At the transition-state theory on rev-vdW-DF2//r2SCAN+rVV10 level, MoCl5 adsorbed on a full inhibitor layer of pyridine (bound by pyridine → C5H4N* + ½ H2; 4.7 per nm²) on bare W(110) slab (A = 1.48 nm² per cell) (remark: not checked against measurements; each molecule is taken to wait as the bound ion; the adsorbed precursor is ionized, so this holds only at about one per cell; with estimated vibrations) shows an activation energy of non-dissociative desorption at 400 °C (Arrhenius) of 1.65 eV, a lg(k_des/s⁻¹), molecular desorption, T = 250 °C of 0.9, a lg(k_des/s⁻¹), molecular desorption, T = 400 °C of 4.5 and a lg(k_des/s⁻¹), molecular desorption, T = 550 °C of 6.7.
At the transition-state theory on r2SCAN+rVV10 level, bis(ethylcyclopentadienyl)ruthenium adsorbed on a full inhibitor layer of tris(dimethylamino)(methyl)silane (bound by SiMe(NMe2)3 + H* → SiC5H15N2* + C2H7N; 0.7 per nm²) on methylated a-SiO2 (SiOCH model) with 2.8 Si-CH3 and 1.4 OH per nm² (A = 1.45 nm² per cell) (remark: not checked against measurements; one patch of a glass that a learned potential made; the slab may have a lower form; with estimated vibrations) shows an activation energy of non-dissociative desorption at 250 °C (Arrhenius) of 0.60 eV, a log10 of the desorption prefactor of the molecularly adsorbed species in s⁻¹ at 250 °C of 18.2, a lg(k_des/s⁻¹), molecular desorption, T = 150 °C of 11.1 and a lg(k_des/s⁻¹), molecular desorption, T = 250 °C of 12.5.
According to transition-state theory on ωB97M-V//r2SCAN+rVV10, pyridine adsorbed on amorphous Si3N4 with 4.3 NH2 and 4.3 NH per nm² (1.16 nm² cell) (remark: not checked against measurements; one patch of a glass that a learned potential made; the slab has a lower form) has an activation energy of non-dissociative desorption at 250 °C (Arrhenius) of 0.60 eV, a lg(k_des/s⁻¹), molecular desorption, T = 150 °C of 9.8, a lg(k_des/s⁻¹), molecular desorption, T = 250 °C of 11.2, a lg(k_des/s⁻¹), molecular desorption, T = 350 °C of 12.1 and a lg(k_des/s⁻¹), molecular desorption, T = 450 °C of 12.8.
At the transition-state theory on HSE06-D3(BJ)//r2SCAN+rVV10 level, tetrakis(tert-butoxo)hafnium adsorbed on a full inhibitor layer of acetic acid (bound by AcOH + OH* → C2H3O2* + H2O; 6.7 per nm²) on amorphous HfO2 with 6.7 OH/nm² (A = 1.19 nm² per cell) (remark: not checked against measurements; crowded by its periodic images; one patch of a glass that a learned potential made; with estimated vibrations) shows an activation energy of non-dissociative desorption at 250 °C (Arrhenius) of 1.26 eV, a lg(k_des/s⁻¹), molecular desorption, T = 150 °C of 10.1 and a lg(k_des/s⁻¹), molecular desorption, T = 250 °C of 13.0.
According to transition-state theory on optB88-vdW//r2SCAN+rVV10, MoO2Br2 adsorbed on a full inhibitor layer of bis(dimethylamino)dimethylsilane (bound by SiMe2(NMe2)2 + H* → SiC4H12N* + C2H7N; 1.8 per nm²), less one molecule per cell, on amorphous Al2O3 with 7.2 OH/nm² (A = 1.11 nm² per cell) (remark: not checked against measurements; one patch of a glass that a learned potential made; the slab has a lower form; with estimated vibrations) has an activation energy of non-dissociative desorption at 400 °C (Arrhenius) of 1.43 eV, a lg(k_des/s⁻¹), molecular desorption, T = 250 °C of 4.6, a lg(k_des/s⁻¹), molecular desorption, T = 400 °C of 7.7 and a lg(k_des/s⁻¹), molecular desorption, T = 550 °C of 9.6.
According to transition-state theory on optB88-vdW//r2SCAN+rVV10, tetrakis(dimethylamido)hafnium adsorbed on a full inhibitor layer of bis(dimethylamino)dimethylsilane (bound by SiMe2(NMe2)2 → SiC6H17N2* + ½ H2; 1.9 per nm²), less one molecule per cell, on bare Ru(0001) slab (A = 1.57 nm² per cell) (remark: not checked against measurements; with estimated vibrations) has an activation energy of non-dissociative desorption at 250 °C (Arrhenius) of 1.24 eV, a lg(k_des/s⁻¹), molecular desorption, T = 150 °C of 4.3, a lg(k_des/s⁻¹), molecular desorption, T = 250 °C of 7.2 and a lg(k_des/s⁻¹), molecular desorption, T = 350 °C of 9.1.
According to transition-state theory on r2SCAN+rVV10, RuO4 adsorbed on Mo(110), with half a layer of O in threefold hollows (2×1) (1.12 nm² cell) (remark: not checked against measurements; includes a rearrangement of the surface; the adsorbed molecule has a nearly broken bond) has an activation energy of non-dissociative desorption at 250 °C (Arrhenius) of 7.10 eV, a log10 of the desorption prefactor of the molecularly adsorbed species in s⁻¹ at 250 °C of 17.6, a lg(k_des/s⁻¹), molecular desorption, T = 150 °C of -66.9, a lg(k_des/s⁻¹), molecular desorption, T = 250 °C of -50.7, a lg(k_des/s⁻¹), molecular desorption, T = 350 °C of -39.8 and a lg(k_des/s⁻¹), molecular desorption, T = 450 °C of -31.9.
At the transition-state theory on optB88-vdW//r2SCAN+rVV10 level, HfCl4 adsorbed on a full inhibitor layer of ethanol (bound by EtOH → C2H5O* + ½ H2; 4.7 per nm²), less one molecule per cell, on bare Cu(111) slab (A = 1.48 nm² per cell) (remark: not checked against measurements; includes a rearrangement of the surface; the inhibitors move aside, over an unknown barrier; with estimated vibrations) shows an activation energy of non-dissociative desorption at 250 °C (Arrhenius) of 2.24 eV, a lg(k_des/s⁻¹), molecular desorption, T = 150 °C of -9.9, a lg(k_des/s⁻¹), molecular desorption, T = 250 °C of -4.8 and a lg(k_des/s⁻¹), molecular desorption, T = 350 °C of -1.3.
According to transition-state theory on optB88-vdW//r2SCAN+rVV10, tricarbonyl(trimethylenemethane)ruthenium adsorbed on a full inhibitor layer of pyridine (bound by pyridine + H* → C5H6N*; 1.4 per nm²), less one molecule per cell, on amorphous TiO2 with 4.1 OH/nm² (A = 1.46 nm² per cell) (remark: not checked against measurements; one patch of a glass that a learned potential made; with estimated vibrations) has an activation energy of non-dissociative desorption at 250 °C (Arrhenius) of 0.70 eV, a lg(k_des/s⁻¹), molecular desorption, T = 150 °C of 9.2, a lg(k_des/s⁻¹), molecular desorption, T = 250 °C of 10.8 and a lg(k_des/s⁻¹), molecular desorption, T = 350 °C of 11.9.